orthorhombic Ir₃Ni₂V₃ (Immm); DFT (r2SCAN); formation energy: -0.40 eV/atom